DSH gives Lu2YBiO6 [R3] (lattice fixed to that of Lu2BiSbO6) a theoretical band gap of 5.57 eV.